formula & symmetry & functional & mass that the first step takes up from ice [%] \\
\hline
SrAl4O7 & C2/c & r²SCAN & 3.5 \\
titanium oxide (Ti$_8$O$_{13}$) & No. 148 & r²SCAN & 1.1 \\
GaSiO3 & P1 & r²SCAN & 12.4 \\